At the ωB97M-V/C-PCM//B3LYP-D4 level, the SiH$_2$(GeH$_3$)-GeH$_3$ + HO$_2$⁻ reaction in aqueous solution (Si–Ge bond oxidation, SiGe cluster model) (stepwise oxidation mechanism, 2 additional explicit waters, etchant concentration 1 mol/L) (remark: this method missed its lab check; the change with temperature is unreliable; ωB97M-V's barriers for Ge and SiGe are far above those from measured etch rates) shows a log10 of the pseudo-first-order Eyring rate constant per bond in s⁻¹ at 80 °C and 1 mol/L etchant of 5.4.

At the RPBE//rev-vdW-DF2 level, atomic H on CN-precovered Ir(111) (6.2 CN/nm²) (slab area 1.61 × 10⁻¹⁴ cm² per cell) (remark: the same calculation in rev-vdW-DF2 missed its lab check on clean surfaces; the search may have missed a lower arrangement of the layer) shows an E$_f$ [reference species: H$_2$(g)] of -0.24 eV.